DFT results

1. cubic platinum (Fm-3m), shear plane (111), shear direction [1-10], remaining stresses zero: DFT-r2SCAN (remark: a lower, probably false magnetic state was set aside) Pt–Pt distance for the most elongated Pt–Pt neighbor pair under 0% shear strain 2.786 Å, Pt–Pt distance for the most elongated Pt–Pt neighbor pair under 1.4% shear strain 2.804 Å, Pt–Pt distance for the most elongated Pt–Pt neighbor pair under 2.4% shear strain 2.820 Å, Pt–Pt distance for the most elongated Pt–Pt neighbor pair under 3% shear strain 2.830 Å, Pt–Pt distance for the most elongated Pt–Pt neighbor pair under 3.5% shear strain 2.839 Å, Pt–Pt distance for the most elongated Pt–Pt neighbor pair under 4.4% shear strain 2.858 Å